DFT results

According to PBEsol, Y₂PCl₃ (P4/mmm) (biaxially strained by -4.5% in the (100) plane) has a density of states within about 0.2 eV of the Fermi level of 0.218 states/eV per atom, an energy relative to the unstrained cell of 69.36 meV/atom and a mean in-plane stress, positive in tension of -10.26 GPa.
At the PW91 level, L12 Pt₃Fe (Pm3̄m) (remark: not the ground state) shows a net magnetic moment of 1.07 μB/atom. When Pt3Fe (disordered, Fm-3m) is measured, the saturation moment per atom is 1 μB (disordered by plastic deformation, 24.9 at.% Fe).